First-principles data

HSE06 on r2SCAN geometries gives a Zn atom (bonded to 5 O; to 4 O without the defect; 3.89 Å from the defect) at interstitial H (charge -1; as H on metal; nearest metals Ga at 1.6 Å, Zn at 2.4 Å, Ga at 3.3 Å, Zn at 3.4 Å and Zn at 3.5 Å) in amorphous InGaZnO4 of low density (4.75 g/cm³) (remark: such values missed their lab check; a learned potential made the glass; usually not the lowest form at this charge) a C_Q(⁶⁷Zn) of 25.4 MHz.